Simulation summary

* Ru(0001) with one fcc-bound H atom per top-layer Ru atom, surface Ru atom (bonded to H and 12 Ru; 2.1 Å below the adsorbate-free surface's top heavy atom; one of 3 alike) beside intact adsorbed SiH3(NMe2), surface coverage 0.99 nm⁻²: PBEsol ΔSCF on r2SCAN+rVV10 geometries (remark: its lab check passed, but had no case like this) Ru 3d5/2 BE (vs. E_F, one-point calibration to experiment) 280.04 eV, Ru 3d5/2 core-level shift with respect to the substrate line 0.05 eV